| Compound | Space group | System | expt. | Method | Result |
|---|---|---|---|---|---|
| monoclinic PbGeO₃ | Cm | [100] axis strained uniaxially by -1% | - | DFT-LDA | longest distance from O to its first shell of neighbours 2.148 Å; mean transverse strain 0.079 % |
| wurtzite AlAs | P63mc | - | AlAs (zincblende, F-43m): band gap 2.15 eV (300 K, indirect) | GW (G₀W₀@PBE) | calculated band gap 2.4 eV |